crystal & space group & method & result \\
\hline
C14 Laves phase CsNa$_{2}$ & P6$_{3}$/mmc, No. 194 & r2SCAN & electric field gradient V$_{zz}$ at Cs -0.89 ×10²¹ V/m²; asymmetry parameter of the electric field gradient at Cs 0.00; Cs quadrupolar coupling magnitude 0.074 MHz; frequency of the uppermost Cs NQR line 0.016 MHz \\
Tm(SO$_{4}$)(OH) & P2$_{1}$/c, No. 14 & r2SCAN & hole eff. mass (4° from a) 5.5 mₑ; m$_{h}$* (∥ b) 6.3 mₑ; hole effective mass at 4° from the c* axis 15 mₑ \\